Calculated properties

When TaZrSi₂ (P2₁/m) is calculated with PET-OMat-S (machine-learned potential), the E_form is -0.7 eV per atom.
We ran LDA on Ga₆Fe₆Hf (Immm) and found that its longest Fe–X distance (X = first-shell neighbor) is 2.541 angstrom.
When ZnSnS₂ (R3m) ((0001) biaxial strain, ε = -2.4%) is calculated with HSE06@PBE, the calculated smallest direct gap is 1.978 eV.
When a sheet of BiSbSTe2 is calculated with LAK, the E_form is -0.1 eV per atom.
When MnCoLuO₄ (R3m) is calculated with WC (remark: doubtful: it includes the strain energy of another functional's geometry), the E_form is -2.1 eV per atom.
When In3AlNSb3 (Pmm2) is calculated with AM05, the DOS near EF (about ±0.2 eV) is 0.214 states/eV per atom.
We ran GGA-PBEsol on Mo2SSe2Te (P3m1) and found that its calculated band gap Eg is 0.4 eV.
We ran SevenNet-0 (machine-learned potential) on Ba₂Ag₂PBi (P6̄m2) (remark: without LO-TO splitting) and found that its maximum zone-center phonon frequency (no LO-TO splitting) is 137 cm⁻¹.